HSE06 gives a Hf atom (bonded to 7 O at 2.05 to 2.63 Å; 3.5 Å from the defect's centre; 2.4 Å into the amorphous HfO2 from the interface) at an O vacancy (charge +2; 0.4 Å into the amorphous HfO2 from the interface) in a stack of amorphous In3GaZn2O8 with an amorphous HfO2 overlayer (remark: one small model of the interface; includes a wider rearrangement of the stack; atoms move off their sites) an intrinsic-atomic-orbital (IAO) charge of Hf (ground state) of 1.62 e.